DFT results

r²SCAN predicts that Ag<sub>2</sub>Ga<sub>3</sub>Mg in Cmmm has a partial DOS of Ag 4d states at E<sub>F</sub> per eV and Ag atom of 0.071, a partial DOS of Ga 4s states at E<sub>F</sub> per eV and Ga atom of 0.14 and a partial DOS of Ga 4p states at E<sub>F</sub> per eV and Ga atom of 0.34.

r²SCAN predicts that GaNSr<sub>2</sub>Zn in P2<sub>1</sub>/m has a partial DOS of Sr 4d states at E<sub>F</sub> per eV and Sr atom of 0.16, a partial DOS of Zn 3d states at E<sub>F</sub> per eV and Zn atom of 0.015, a partial DOS of Ga 4s states at E<sub>F</sub> per eV and Ga atom of 0.015, a partial DOS of Ga 4p states at E<sub>F</sub> per eV and Ga atom of 0.70 and a partial DOS of N 2p states at E<sub>F</sub> per eV and N atom of 0.17.

r²SCAN gives Cu<sub>8</sub>In<sub>3</sub>Sn in P3m1 a partial DOS of Cu 3d states at E<sub>F</sub> per eV and Cu atom of 0.062, a partial DOS of In 5s states at E<sub>F</sub> per eV and In atom of 0.12, a partial DOS of In 5p states at E<sub>F</sub> per eV and In atom of 0.21, a partial DOS of Sn 5s states at E<sub>F</sub> per eV and Sn atom of 0.14 and a partial DOS of Sn 5p states at E<sub>F</sub> per eV and Sn atom of 0.21.

r²SCAN gives Ge<sub>2</sub>InNi<sub>7</sub> in I4/mmm a partial DOS of Ni 3d states at E<sub>F</sub> per eV and Ni atom of 0.40, a partial DOS of In 5s states at E<sub>F</sub> per eV and In atom of 0.047, a partial DOS of In 5p states at E<sub>F</sub> per eV and In atom of 0.22, a partial DOS of Ge 4s states at E<sub>F</sub> per eV and Ge atom of 0.043 and a partial DOS of Ge 4p states at E<sub>F</sub> per eV and Ge atom of 0.26.

r²SCAN predicts that A15 AlMo<sub>3</sub> in Pm-3n has a partial DOS of Mo 4d states at E<sub>F</sub> per eV and Mo atom of 0.50 and a partial DOS of Al 3p states at E<sub>F</sub> per eV and Al atom of 0.15.

r²SCAN gives GeLa<sub>2</sub>Ni in Pnma a partial DOS of La 5d states at E<sub>F</sub> per eV and La atom of 0.68, a partial DOS of La 4f states at E<sub>F</sub> per eV and La atom of 0.074, a partial DOS of Ni 3d states at E<sub>F</sub> per eV and Ni atom of 0.31, a partial DOS of Ge 4s states at E<sub>F</sub> per eV and Ge atom of 0.012 and a partial DOS of Ge 4p states at E<sub>F</sub> per eV and Ge atom of 0.28.

r²SCAN+rVV10 gives BiSnZr in P4/nmm a partial DOS of Zr 4d states at E<sub>F</sub> per eV and Zr atom of 0.61, a partial DOS of Sn 5s states at E<sub>F</sub> per eV and Sn atom of 0.029, a partial DOS of Sn 5p states at E<sub>F</sub> per eV and Sn atom of 0.19, a partial DOS of Bi 6s states at E<sub>F</sub> per eV and Bi atom of 0.013 and a partial DOS of Bi 6p states at E<sub>F</sub> per eV and Bi atom of 0.29.

r²SCAN+rVV10 gives Ba<sub>5</sub>H<sub>4</sub>S<sub>2</sub> in R-3m a partial DOS of Ba 5d states at E<sub>F</sub> per eV and Ba atom of 0.65, a partial DOS of H 1s states at E<sub>F</sub> per eV and H atom of 0.024 and a partial DOS of S 3p states at E<sub>F</sub> per eV and S atom of 0.039.

r²SCAN predicts that Ca<sub>3</sub>Hf<sub>2</sub>N<sub>6</sub>Np in C2/m has a partial DOS of Ca 3d states at E<sub>F</sub> per eV and Ca atom of 0.072, a partial DOS of Np 6d states at E<sub>F</sub> per eV and Np atom of 0.061, a partial DOS of Np 5f states at E<sub>F</sub> per eV and Np atom of 0.48, a partial DOS of Hf 5d states at E<sub>F</sub> per eV and Hf atom of 0.084 and a partial DOS of N 2p states at E<sub>F</sub> per eV and N atom of 0.018.

r²SCAN gives B<sub>2</sub>InSc<sub>2</sub> in Cmmm a partial DOS of Sc 3d states at E<sub>F</sub> per eV and Sc atom of 0.61, a partial DOS of In 5s states at E<sub>F</sub> per eV and In atom of 0.019, a partial DOS of In 5p states at E<sub>F</sub> per eV and In atom of 0.19 and a partial DOS of B 2p states at E<sub>F</sub> per eV and B atom of 0.14.

r²SCAN+U predicts that FeMnO<sub>4</sub> in P2/c has a partial DOS of Mn 3d states at E<sub>F</sub> per eV and Mn atom of 0.12, a partial DOS of Fe 3d states at E<sub>F</sub> per eV and Fe atom of 0.17 and a partial DOS of O 2p states at E<sub>F</sub> per eV and O atom of 0.26.

r²SCAN predicts that HfSbTa in I4/mmm has a partial DOS of Hf 5d states at E<sub>F</sub> per eV and Hf atom of 0.58, a partial DOS of Ta 5d states at E<sub>F</sub> per eV and Ta atom of 0.45, a partial DOS of Sb 5s states at E<sub>F</sub> per eV and Sb atom of 0.010 and a partial DOS of Sb 5p states at E<sub>F</sub> per eV and Sb atom of 0.076.